| Formula | Symmetry | System | Functional | Result |
|---|---|---|---|---|
| Li7CuGa8Te16 | P-4, No. 81 | H at an interstitial site | the study of a defect in DD-RSH-CAM (with r²SCAN's lattice and size correction) | defect's donor level by DD-RSH-CAM, below the conduction-band bottom 1.26 eV; defect's acceptor level by DD-RSH-CAM, above the valence-band top 1.38 eV; defect's deepest level by DD-RSH-CAM, from the nearer band edge 1.26 eV; formation energy of interstitial H⁺ at the valence-band top, from H2 gas, by DD-RSH-CAM 0.63 eV |
| Hf6AgHg | Pm-3 | (111) surface | r²SCAN+rVV10 | surface energy 2.13 J/m² |
| Cu23O12 | P222, No. 16 | - | r²SCAN+U+rVV10 | volume 12.5 Å³ per atom |
| Ra2PtAu2(010) surface | Cmcm, No. 63 | - | DFT (r2SCAN) | surface energy 0.34 J/m² |
| Na3GaAs2 | Ibam, No. 72 | - | DFT (r2SCAN) | calculated band gap 1.24 eV |
| Ca2Sc2O5 | R-3m, No. 166 | - | r²SCAN+rVV10 | magnetic moment 0.00 μB per atom |
| TiMnAl2 | P4/mmm, No. 123 | - | DFT (r2SCAN) | density 4.36 g/cm³; energy above competing phases 25 meV/atom; cohesive energy 4.15 eV/atom; states at Fermi level 0.66 per eV per atom |
| Ti3Pt2C2 | P63mc, No. 186 | - | DFT (r2SCAN) | formation energy -0.89 eV per atom |